First-principles data

Crystal & Symmetry & Case & Method & Result & measured \\
\hline
calcium metasilicate-walstromite & - & - & r2SCAN+rVV10 & electrons' distance to the next band at their edge 1.28 eV; holes' least distance to the next band, among the states near their edge 0.08 eV; hole mass in the lightest direction 1.08 mₑ; distance from the holes' edge to the other spin's 0.00 eV; holes' distance to the next band at their edge 0.32 eV & - \\
half-Heusler AuMgSn & - & - & DFT (r2SCAN) & energy of the cheapest swap of two unlike atoms 1.12 eV & - \\
BMnY & P4/nmm & - & DFT (r2SCAN) & shear modulus 53 GPa; Young's modulus 130 GPa & - \\
pentaniobium trisilicide & I4/mcm & - & DFT-PBEsol & density 7.20 g/cm³; energy above competing phases -55 meV/atom; states at Fermi level 0.40 per eV per atom & density 7.13 g/cm³ (α, X-ray) \\
Be & P63/mmc & no spin & DFT (r2SCAN) & formation energy 0.00 eV/atom & - \\
natisite-type GeNa₂O₅Ti & - & - & hybrid DFT (HSE06) & calculated least direct gap 5.56 eV; calculated band gap with spin-orbit coupling 5.37 eV; density 3.59 g/cm³; energy above competing phases -19 meV/atom & density 3.56 g/cm³ (single crystal, X-ray density, X-ray diffraction) \\
Li4Ni3V3Sb2O16 & C2/m & - & r2SCAN+U & formation energy -1.99 eV/atom & - \\
thorium germanate & I4₁/a & - & hybrid DFT (HSE06) & calculated least direct gap 6.12 eV; calculated band gap with spin-orbit coupling 6.08 eV & - \\
Ga₆S₇ & P2₁/m & - & the study of doping limits (r2SCAN+rVV10, against HSE06's band edges) & n-type doping limit below the conduction-band bottom 1.194 eV & - \\
Bi₃O₂₈SbY₁₂ & C2/m & (30-1) facet & DFT (r2SCAN) & surface energy 0.94 J/m2 & - \\
F₅PdRb₂ & P4/mmm & - & r2SCAN+rVV10 & volume 18.6 Å³/atom & - \\
lithium aluminum disulfide & I-42d & - & DFT (r2SCAN) & bulk modulus 49 GPa & - \\
Ca₅MnO₆ & C2/m & - & DFT (r2SCAN) & density 3.67 g/cm³; energy above competing phases 26 meV/atom; cohesive energy 5.53 eV/atom & - \\
BN₄Zr₅ & R-3m & (10-110) facet & the study of adsorption in HSE06 (starting from r2SCAN's structures) & adsorption energy of H by HSE06 -0.76 eV & - \\
MnFe2Sn3 & Cmmm & interstitial N & DFT (r2SCAN) & binding energy of one added N atom -1.71 eV; volume that one added N atom takes up 29.6 Å³; change of the cell's net moment with one N atom added 1.99 μB & - \\
Co₇Pt₃ & C2/m & - & DFT (r2SCAN) & magnetic moment 1.50 μB/atom & - \\